Computed values

According to DFT-HSE06, Ge-site Cr (Cr(Ge)) in rutile germanium dioxide (charge +1, spin 1/2, about D2h symmetry, nucleus: Ge with 6 O at 1.86 to 1.92 Å, 3.44 Å from the atom with the most spin, mean of 4 alike) (remark: the isotropic part lacks core polarization) has a ⁷³Ge isotropic HF parameter a of -2.17 MHz and an anisotropic ⁷³Ge hyperfine coupling constant b (A∥ = a + 2b) of -0.13 MHz.

According to PBEsol on HSE06 geometries, Si-site Se (Se(Si)) in zinc-blende SiGe [F-43m] (an ordered alloy, charge +1, spin 1/2, about Td symmetry, nucleus: Ge with 4 Si at 2.40 Å, 7.69 Å from the atom with the most spin, mean of 12 alike) (remark: the isotropic part lacks core polarization) has a ⁷³Ge isotropic HF parameter a of -1.70 MHz and an anisotropic ⁷³Ge hyperfine coupling constant b (A∥ = a + 2b) of -0.10 MHz.

According to DD-PBE0 on HSE06 geometries, C on O's site next to Ge on Al's site in alpha-Al2O3 [R-3c] (charge +1, spin 1, about C1 symmetry, nucleus: Ge with 1 C at 1.86 Å and 5 O at 1.86 to 2.03 Å, part of the defect, 1.86 Å from the atom with the most spin) (remark: the isotropic part lacks core polarization) has a ⁷³Ge isotropic HF parameter a of 22.2 MHz and an anisotropic ⁷³Ge hyperfine coupling constant b (A∥ = a + 2b) of 0.49 MHz.

According to DFT-HSE06, a substitutional Y impurity (Y(Ge)) in diamond-cubic germanium (at the measured lattice, charge 0, spin 1/2, about C3v symmetry, nucleus: Ge with 4 Ge at 2.45 to 2.48 Å, 4.35 Å from the atom with the most spin, mean of 3 alike) (remark: this charge is never the stable one; probably depends on the cell's size; sensitive to the k-mesh; the isotropic part lacks core polarization) has a ⁷³Ge isotropic HF parameter a of -6.33 MHz and an anisotropic ⁷³Ge hyperfine coupling constant b (A∥ = a + 2b) of -1.62 MHz.

At the DFT-HSE06 level, the Ge–Te complex (Ge(Si)–Te(Si)) in diamond cubic silicon [Fd-3m] (charge +1, spin 1/2, about C3v symmetry, nucleus: Ge with 3 Si at 2.37 to 2.38 Å and 1 Te at 2.73 Å, part of the defect and with the most spin) (remark: probably depends on the cell's size; sensitive to the k-mesh; rough, as it's sensitive to the k-mesh; the isotropic part lacks core polarization) shows a ⁷³Ge isotropic HF parameter a of -2.46 MHz and an anisotropic ⁷³Ge hyperfine coupling constant b (A∥ = a + 2b) of -4.53 MHz.

At the DD-PBE0 on HSE06 geometries level, the Ge–Mg complex (Ge(Si)–Mg(Si)) in quartz (silica) [P3221] (charge -1, spin 1/2, about C1 symmetry, nucleus: Ge with 4 O at 1.73 to 1.74 Å, part of the defect, 1.74 Å from the atom with the most spin) (remark: HSE06, which gave the structure, may spread the hole too far; the isotropic part lacks core polarization) shows a ⁷³Ge isotropic HF parameter a of 21.3 MHz and an anisotropic ⁷³Ge hyperfine coupling constant b (A∥ = a + 2b) of -0.38 MHz.

At the DD-PBE0 on HSE06 geometries level, Ge on Al's site next to interstitial H in wurtzite AlN [P63mc] (charge +1, spin 1/2, about Cs symmetry, nucleus: Ge with 4 N at 1.87 Å, part of the defect, 2.52 Å from the atom with the most spin) (remark: this charge is never the stable one; the isotropic part lacks core polarization) shows a ⁷³Ge isotropic HF parameter a of -3.27 MHz and an anisotropic ⁷³Ge hyperfine coupling constant b (A∥ = a + 2b) of -0.27 MHz.